Calculated properties

DFT-PBEsol predicts that NbTaY₂O₈ (space group C2) (-0.75% uniaxial strain along [001]) has a maximum first-shell O–neighbour separation r_max of 1.940 Å and an average transverse strain of 0.245 %.
DFT-PBEsol gives SnGeO₄ (space group Cmmm) (+0.75% biaxial strain in the (001) plane) a maximum first-shell O–neighbour separation r_max of 2.098 Å and a relative change in the (001) interplanar spacing of -0.509 %.
DFT-PBEsol predicts that silicon dioxide (space group Ima2) (+1% uniaxial strain along [100]) has a maximum first-shell O–neighbour separation r_max of 1.625 Å.
DFT-PBE gives orthorhombic caustic soda (at 3 GPa) a maximum first-shell O–neighbour separation r_max of 0.973 Å and a change in cell volume of -10.37 %.
DFT-PBE gives tantalum(V) oxide (space group Cmmm) (+2% uniaxial strain along [010]) a maximum first-shell O–neighbour separation r_max of 2.277 Å and an average transverse strain of -0.558 %.
DFT-PBE predicts that HfTiO4 (space group Pc) (-1% uniaxial strain along [100]) has a maximum first-shell O–neighbour separation r_max of 2.180 Å and an average transverse strain of 0.310 %.
DFT-r2SCAN gives indium metaphosphate (space group Cc) (-1% biaxial strain in the (001) plane) a maximum first-shell O–neighbour separation r_max of 1.593 Å and a relative change in the (001) interplanar spacing of 0.706 %.
DFT-PBEsol gives HfSnO4 (space group Cmmm) (-2.25% biaxial strain in the (001) plane) a maximum first-shell O–neighbour separation r_max of 2.076 Å and a relative change in the (001) interplanar spacing of 1.617 %.
DFT-PBEsol predicts that zinc indate (space group Pnma) has a maximum first-shell O–neighbour separation r_max of 2.250 Å.
DFT-PBEsol predicts that SnGeSi₂O₈ (space group P1) has a maximum first-shell O–neighbour separation r_max of 1.965 Å.
rev-vdW-DF2 gives MoWO₆ (space group Pmc2₁) a maximum first-shell O–neighbour separation r_max of 2.037 Å.
DFT-PBE predicts that NdOCl (space group Cmme) (-2% uniaxial strain along [100]) has a maximum first-shell O–neighbour separation r_max of 2.330 Å and an average transverse strain of 0.780 %.
DFT-PBE predicts that NbHfO₄ (space group Pmmn) has a maximum first-shell O–neighbour separation r_max of 2.064 Å.
DFT-PBE predicts that TiZrZn₂O₆ (space group C2/m) (-1% biaxial strain in the (001) plane) has a maximum first-shell O–neighbour separation r_max of 2.184 Å and a relative change in the (001) interplanar spacing of 0.822 %.
DFT-PBEsol gives VNbHf₂O₈ (space group Cmm2) (-2% uniaxial strain along [100]) a maximum first-shell O–neighbour separation r_max of 2.123 Å and an average transverse strain of 0.334 %.
DFT-PBEsol gives TaBiSr₂O₆ (space group Pmm2) a maximum first-shell O–neighbour separation r_max of 2.362 Å.
DFT-PBEsol predicts that Ag₅In₃O₄ (space group C2/m) (at 6 GPa) has a maximum first-shell O–neighbour separation r_max of 2.163 Å and a change in cell volume of -7.703 %.
DFT-PBEsol predicts that TaSbO₅ (space group Amm2) (-1.6% uniaxial strain along [010]) has a maximum first-shell O–neighbour separation r_max of 2.217 Å and an average transverse strain of 0.407 %.
DFT (LDA) gives MnTiO4 (space group Cmmm) (+2.4% biaxial strain in the (100) plane) a maximum first-shell O–neighbour separation r_max of 2.029 Å and a relative change in the (100) interplanar spacing of -0.937 %.
DFT-PBE predicts that magnesium chromite (space group Cmc2₁) has a maximum first-shell O–neighbour separation r_max of 2.267 Å.
DFT-PBEsol gives GaAl3O6 (space group Cm) (-0.75% biaxial strain in the (001) plane) a maximum first-shell O–neighbour separation r_max of 2.050 Å and a relative change in the (001) interplanar spacing of 0.441 %.
DFT-PBE predicts that Ga2SiO5 (space group Pnnm) (-0.5% biaxial strain in the (010) plane) has a maximum first-shell O–neighbour separation r_max of 1.907 Å and a relative change in the (010) interplanar spacing of 0.417 %.
DFT-PBEsol predicts that Y2Si2O7 (space group P21/m) (+2% uniaxial strain along [100]) has a maximum first-shell O–neighbour separation r_max of 1.693 Å and an average transverse strain of -0.613 %.
DFT-PBEsol gives WSnO₅ (space group Pm) (-1% biaxial strain in the (001) plane) a maximum first-shell O–neighbour separation r_max of 2.175 Å and a relative change in the (001) interplanar spacing of 0.269 %.
DFT-PBEsol predicts that barium titanium oxide (space group Amm2) (-1.2% biaxial strain in the (001) plane) has a maximum first-shell O–neighbour separation r_max of 1.964 Å and a relative change in the (001) interplanar spacing of 0.659 %.
DFT-PBEsol predicts that Zr₃HfO₈ (space group Pmm2) (-3% biaxial strain in the (001) plane) has a maximum first-shell O–neighbour separation r_max of 2.634 Å and a relative change in the (001) interplanar spacing of 1.542 %.
DFT-PBEsol predicts that SnGeSi₆O₁₆ (space group C2) (-1% biaxial strain in the (010) plane) has a maximum first-shell O–neighbour separation r_max of 1.768 Å and a relative change in the (010) interplanar spacing of 0.137 %.
DFT-PBE predicts that ZrSi₂O₆ (space group C222) (+1% uniaxial strain along [100]) has a maximum first-shell O–neighbour separation r_max of 1.633 Å and an average transverse strain of -0.354 %.
DFT-PBE gives Sn₃HfO₈ (space group Pm) (-0.8% uniaxial strain along [100]) a maximum first-shell O–neighbour separation r_max of 2.158 Å and an average transverse strain of 0.025 %.
DFT (LDA) predicts that GeSi₂O₆ (space group C222) (+1.5% uniaxial strain along [001]) has a maximum first-shell O–neighbour separation r_max of 1.721 Å and an average transverse strain of -0.668 %.
DFT (LDA) gives CrVRbO₆ (space group Imma) (at 6 GPa) a maximum first-shell O–neighbour separation r_max of 1.811 Å and a change in cell volume of -3.967 %.
DFT-PBEsol predicts that NbOTe (space group Pmn2₁) (at 5 GPa) has a maximum first-shell O–neighbour separation r_max of 2.038 Å and a change in cell volume of -3.921 %.